{"compound": "NaFe2TiO6", "space_group": "C2", "method": "r²SCAN", "E_form [eV/atom]": -2.03}